| formula | symmetry | method | remark | result |
|---|---|---|---|---|
| YGe2TaO8 | I-4m2 | HSE06+BSE | - | exciton binding energy (lowest direct state) 0.788 eV; lowest bright exciton energy 4.755 eV; index of refraction at 589 nm (excitons included) 2.138 |
| LaAsO4 | I41/amd | HSE06+BSE | doubtful | exciton binding energy (lowest direct state) 0.876 eV; index of refraction at 589 nm (excitons included) 1.891 |
| YCO3F | P-62m | HSE06+BSE | - | exciton binding energy (lowest direct state) 2.373 eV; index of refraction at 589 nm (excitons included) 1.848 |
| cesium lithium hafnium fluoride CsLiHfF6 | P312 | HSE06+BSE | - | exciton binding energy (lowest direct state) 3.119 eV; lowest bright exciton energy 6.410 eV; index of refraction at 589 nm (excitons included) 1.514 |